Computed values

Compound	System	Method	Remark	Result
cyclopentadiene (C5H6) on the mixed Ni/Si termination of NiSi(111)	-	detailed balance with unit sticking on r2SCAN+rVV10//rev-vdW-DF2	the same calculation in rev-vdW-DF2 missed its lab check on binding energies	log10 of the desorption rate constant in s⁻¹ (200 °C) -4.9; log10 of the desorption rate constant in s⁻¹ (300 °C) -0.7; log10 of the desorption rate constant in s⁻¹ (400 °C) 2.2
alpha-quartz silicon dioxide	substitutional chromium impurity at the silicon site (Cr_Si), charge -2, spin 2, about C2 symmetry, nucleus: Si with 4 O at 1.55 to 1.65 Å, 3.12 Å from the atom with the most spin, mean of 2 alike	HSE06 hybrid DFT	the isotropic part lacks core polarization	isotropic ²⁹Si hyperfine coupling a -3.61 MHz; axial ²⁹Si hyperfine coupling b (A∥ = a + 2b) -0.55 MHz
loss of one H atom from adsorbed CH2CH to the Mo(321) surface, leaving CH2C* and H*	-	RPBE//rev-vdW-DF2	not checked against measurements	reaction energy (each species adsorbed separately) -0.56 eV
normal Zn-O bond near the amorphous SiO2/amorphous InGaZnO4 interface (model 2)	0.1 Å into the amorphous SiO2 from interface 1, total charge 0, reaction: Zn-O + H2O → Zn-OH + H-O	r2SCAN+rVV10	one path at one site in one model; not checked against measurements	reverse barrier 0.67 eV
O vacancy near the interface of a-HfO2 on ML WS2	1.1 Å into the amorphous HfO2 from interface 1, total charge +2, reaction: H in the O vacancy + H on a nearby anion → the vacancy + H2	r2SCAN+rVV10 + harmonic transition-state theory	one path at one site in one model; may include a change elsewhere in the stack; the reactants have a lower arrangement; only H's modes are counted; no tunnelling; not checked against measurements	kinetic isotope effect on the forward rate, hydrogen over deuterium (at 125 °C) 3.2; kinetic isotope effect on the forward rate, hydrogen over deuterium (at 400 °C) 2.2
bare monoclinic WO3(001)	reaction MoO2Cl2 → MoO2Cl* + Cl* (dissociative adsorption), surface cell area 1.08 nm²	transition-state theory on HSE06-D3(BJ)//r2SCAN+rVV10	r2SCAN+rVV10 missed its lab check on barriers	log10 of the rate constant of crossing the barrier in s⁻¹ (from the adsorbed state, 400 °C) 7.8
the gas-phase dissociation (CH2SiH3)2⁺ → CH2SiH3⁺ (rearranged) + CH2SiH3	parent molecule: 1,4-disilabutane	ωB97M-V//ωB97X-D3(BJ)	not checked against measurements	dissociation energy at 0 K 1.30 eV
gas-phase reaction PH3 + HF → PH2F + H2	-	PBE0-D3(BJ)	not checked against measurements; the barrier from the reactants' complex may be much higher	activation enthalpy at 298 K (one step, from separated reactants) 249.8 kJ/mol; activation entropy at 298 K and 1 bar (one step, from separated reactants) -112 J/(mol K)
zinc-blende aluminum arsenide	substitutional germanium impurity at the aluminum site (Ge_Al), charge state +1, free-carrier scattering neglected	HSE06 (partly with r2SCAN force constants) + T-matrix and Boltzmann transport	the same calculation in r2SCAN missed its lab check on dopants that give free carriers; the defect's scattering is probably a little low	threshold defect concentration (lowering the lattice thermal conductivity at 300 K by 10%) 1.4e+19 cm⁻³; threshold defect concentration (lowering the lattice thermal conductivity at 300 K by 50%) 1.9e+20 cm⁻³
gas-phase dissociative electron attachment e⁻ + Al(NMe2) → Al + NMe2⁻	-	PBE0-D3(BJ)//ωB97X-D3(BJ)	not checked against measurements	thermochemical threshold energy at 0 K 3.20 eV
gas-phase dissociative electron attachment e⁻ + Ti(NMe2)(OH) → Ti(OH) + NMe2⁻	-	PBE0-D3(BJ)//ωB97X-D3(BJ)	not checked against measurements; a ground state's spin is unsure	thermochemical threshold energy at 0 K 3.09 eV
F⁻ formation from gaseous SiHF by electron-induced ion-pair dissociation, leaving SiH⁺	-	PBE0-D3(BJ)//ωB97X-D3(BJ)	not checked against measurements	thermochemical threshold energy at 0 K 10.81 eV